Computed values

Compound & Symmetry & Functional & Density of electronic states g(E) within roughly 0.4 eV on either side of the Fermi level [states/eV per atom] \\
\hline
Co2PtNiAlSi & I212121 & AM05 & 1.014 \\
Au2Cu & P-1 & PBEsol+D3(BJ) & 0.283 \\